Computed values

We ran ωB97M-V/C-PCM//B3LYP-D4 on the aqueous cleavage of the Si-Si bond of SiH3-SiH3 (a cluster model of silicon) by F⁻ (1 extra explicit H2O, 1 M etchant, associative mechanism) (remark: this method missed its lab check; in ωB97M-V/SMD it lies below a neighboring minimum, so is no barrier from that side; with so few waters the separated reactants lie too high, so the etchant seems too reactive) and found that its Gibbs energy of activation Δ‡G for TS1 measured from the isolated reactants (formation of the Si-F bond, 25 °C) is 19.1 kJ mol⁻¹.
We ran ωB97M-V/C-PCM//B3LYP-D4 on the aqueous SiH(SiH3)F-H + HF2⁻ reaction (Si-H cleavage, Si cluster model) (explicit solvation by 3 further H2O, 1 mol dm⁻³ etchant, by an associative mechanism) (remark: this method missed its lab check; no saddle was found, so a constrained structure stands in for it) and found that its Gibbs energy of activation Δ‡G for TS1 measured from the isolated reactants (formation of the Si-F bond, 25 °C) is 33.8 kJ mol⁻¹.
When the aqueous cleavage of the Si-H bond of Si(OH)-H on an edge of a ten-atom cage cut from silicon and capped with H, as on a (100) face (a cluster model of silicon) by F⁻ with NH4⁺ (with 3 extra water molecules treated explicitly, 1 mol L⁻¹ preassembled etchant, via an associative pathway) is calculated with ωB97M-V/SMD//B3LYP-D4 (remark: this method missed its lab check; the vibrations don't confirm a saddle), the Gibbs energy of activation Δ‡G for TS1 measured from the isolated reactants (formation of the Si-F bond, 25 °C) is 38.5 kJ mol⁻¹.
When the bond-cleaving attack of F⁻ in water on the Zr–N bond of Zr(OH)3-NH2 (a model cluster for an oxidized Zr nitride surface) (3 additional explicit H₂O, etchant at 1 mol L⁻¹, path starting with binding of the new group at the metal center) is calculated with DLPNO-CCSD(T)/CBS//B3LYP-D4 plus ωB97M-V/SMD solvation (remark: this method missed its lab check; includes the metal's uptake of water; the metal may hold too few waters), the Gibbs energy of activation Δ‡G for TS1 measured from the isolated reactants (formation of the Zr-F bond, 25 °C) is -32.9 kJ mol⁻¹.
We ran ωB97M-V/C-PCM//B3LYP-D4 on the aqueous cleavage of the Ge-S bond of GeH2(OH)-SGeH3 (a cluster model of GeS2) by water (3 further explicit waters, in pure water, associative path) (remark: this method missed its lab check; in ωB97M-V/SMD it lies below a neighboring minimum, so is no barrier from that side) and found that its Gibbs activation energy ΔG‡ of TS1 measured from the separate reactants (2 H transfers with formation of the Ge-O bond, 25 °C) is 85.7 kJ mol⁻¹.
When the aqueous cleavage of the Si-Br bond of Si(SiH3)3-Br (a cluster model of silicon after a halogen's etch) by HF (6 further explicit waters, etchant at 1 mol/L, associative path) is calculated with r2SCAN-D4/SMD//B3LYP-D4 (remark: this method missed its lab check; no saddle was found, so a constrained structure stands in for it), the Gibbs energy of activation Δ‡G for TS1 measured from the isolated reactants (formation of the Si-F bond, 25 °C) is 32.0 kJ mol⁻¹.
When the aqueous cleavage of the Si-O bond of Si(OSi(OH)3)2F-OSi(OH)3 (a cluster model of SiO2) by OH⁻ (3 further explicit waters, etchant at 1 mol/L, associative path) is calculated with r2SCAN-D4/SMD//B3LYP-D4 (remark: this method missed its lab check; no saddle was found, so a constrained structure stands in for it), the Gibbs energy of activation Δ‡G for TS1 measured from the isolated reactants (formation of the Si-O bond, 25 °C) is -1.8 kJ mol⁻¹.
We ran LC-ωPBE-D3(BJ)/SMD//B3LYP-D4 on the reaction in water in which the ClO⁻ anion oxidizes the Si–H bond of SiF3-H (multistep oxidation in 1 M etchant with 3 extra explicit solvent waters) (remark: this method missed its lab check; no saddle was found, so a constrained structure stands in for it) and found that its Gibbs energy of activation Δ‡G for TS1 measured from the isolated reactants (formation of the Si-O bond, 25 °C) is 31.7 kJ mol⁻¹.